compound, symmetry, functional, surface energy of the lowest termination of the easiest face [J/m²], work function of the lowest termination of the easiest face [eV]
La₂C₂Cl, "C2/m, monoclinic", r2SCAN+rVV10, 0.54, 2.57